r2SCAN+rVV10 gives a surface Rh atom (bonded to H and 9 Rh, and to Si of the adsorbate; 0.1 Å above the adsorbate-free surface's top heavy atom; one of 2 alike) beside reacted SiH2Cl2 (split into Cl2Si (on Rh) and 2 × H (on Rh)) on adsorbate-free Rh(111) (coverage = 1.01/nm2) (remark: other products may be lower) a r(Rh-H) of 1.78 Å, a length of the shortest rhodium–rhodium bond of 2.68 Å, a longest Rh–Rh bond of 2.75 Å and a substrate–adsorbate bond distance d(Rh–Si) of 2.26 Å.